Calculations on Mg2SnPbPAs3 in P1, #1 with HISS yield a softest optical mode frequency at q = 0 (negative if unstable) of 65.63 1/cm.
Calculations on SnGe3 in P3m1, #156 (uniaxial ε_[11-20] = -3%, ε⊥ = 0) with DFT (r2SCAN) yield an average distance from each atom to its closest neighbor of 2.490 Å, a distance from tin to the closest atom in its first coordination shell of 2.566 Å and a longest center-to-vertex distance in the Sn coordination polyhedron of 2.645 Å.
With DFT (PBEsol), we obtain for CoIrSb2Te2 in P21, #4 a Voigt–Reuss–Hill shear modulus of 80.72 GPa, an E_VRH of 198.7 GPa, a max. Γ phonon freq. (computed cell) of 252.7 1/cm, an enthalpy of mixing ΔH_mix from the P213 end members IrSbTe and CoSbTe of 10.09 meV atom⁻¹, a Poisson's ratio from the Hill-averaged bulk and shear moduli of 0.231 and an aggregate compressional wave velocity VP of 4.805 km/s.
Calculations on Be4S3O in P-43m, #215 with DFT (LDA) yield a calculated direct band gap of 2.308 eV.